First-principles data

Crystal	Symmetry	Method	Remark	Result
tetragonal V8PtSi7As8	P-4m2	DFT-r2SCAN	the magnetic order is undecided	highest magnetic moment on any atom 0.70 μ_B; saturation magnetisation μ_0M_s 0.11 T; modulus of the electron spin polarization P(EF) 23 %; energy of the lowest non-ferromagnetic order relative to the ferromagnetic state 6.7 meV per magnetic atom
Lu7HfV8O24	Pm	DFT-r2SCAN	the magnetic order is undecided	highest magnetic moment on any atom 1.63 μ_B; saturation magnetisation μ_0M_s 0.01 T; modulus of the electron spin polarization P(EF) 21 %; energy of the lowest non-ferromagnetic order relative to the ferromagnetic state -6 meV per magnetic atom
trigonal Sc27GeN24	P3m1	DFT-r2SCAN	the magnetic order is undecided	highest magnetic moment on any atom 0.13 μ_B; saturation magnetisation μ_0M_s 0.02 T; modulus of the electron spin polarization P(EF) 15 %
orthorhombic La2CuAlO6	Pmna	DFT-r2SCAN	-	highest magnetic moment on any atom 0.81 μ_B; saturation magnetisation μ_0M_s 0.00 T; energy of the lowest non-ferromagnetic order relative to the ferromagnetic state -168 meV per magnetic atom